crystal, space group, system, experiment, method, remark, result
D019 WCo3, -, under uniaxial strain of -1% in the [0001] direction, -, EAM (force field), -, lowest optical phonon at the zone centre (negative if imaginary) -91.94 cm⁻¹
Sc2BiSbO8, Immm, -, -, r²SCAN, -, mean electron mass 0.32 m_e
tetragonal HfZr3Pt2, "P4mm, No. 99", -, -, HSE06, -, elastic constant C33 170.9 GPa; elastic constant C44 77.49 GPa; Poisson's ratio (Hill average) 0.315; longitudinal speed of sound in a polycrystal 4.448 km/s; transverse speed of sound in a polycrystal 2.312 km/s; elastic Debye temperature 285.1 K
tetragonal BaMg4Sn2Si, "P4/mmm, No. 123", -, -, PET-MAD-S 1.6 (machine-learned potential), -, energy of formation -0.42 eV/atom
tetragonal Co5Al4Ge, "P4/mmm, No. 123", "uniaxially strained by +1% along [001], zero transverse strain", -, PBEsol, -, "density of states within about 0.2 eV of the Fermi level 0.506 states/eV per atom; spin polarisation near the Fermi level 24.91 %; largest spin moment on one atom 0.563 μB; energy relative to the unstrained cell 0.894 meV/atom; uniaxial stress, positive in tension 2.666 GPa"
tetragonal ScHfCu4, "P4/mmm, No. 123", -, -, PET-MAD-S 1.6 (machine-learned potential), -, energy of formation -0.20 eV/atom
Zr2VN3, Immm, -, -, HSE06, -, energy of formation -1.70 eV/atom
rhombohedral Sc2YAl2N5, "R3m, No. 160", -, -, SevenNet-0+D3(BJ) (machine-learned potential), -, bulk modulus 241 GPa
rhombohedral AlGaSnI6, "R3, No. 146", -, -, rVV10, without LO-TO splitting, top optical phonon 348 cm-1
V5Cu, Cmmm, -, -, LDA, -, density of states within about 0.2 eV of the Fermi level 1.202 states/eV per atom
trigonal In6P3NSb2, "P3m1, No. 156", -, -, PBEsol, -, elastic constant C33 115.1 GPa; elastic constant C44 21.34 GPa; Poisson's ratio (Hill average) 0.326; Vickers hardness (empirical estimate) 3.491 GPa; longitudinal speed of sound in a polycrystal 4.052 km/s; transverse speed of sound in a polycrystal 2.061 km/s
AlN, F-43m, -2% uniaxial strain along [110], unstrained AlN (P63mc): refractive index = 2.1 (infrared), G0W0+BSE, -, refractive index at 589 nm with excitons 2.193